Calculated properties

PET-OMAD-S (machine-learned potential) gives ordered CdTe0.25Se0.75 (space group P-43m, #215) a longitudinal speed of sound in a polycrystal of 3.409 km/s, a transverse speed of sound in a polycrystal of 1.574 km/s and an elastic Debye temperature of 170.6 K.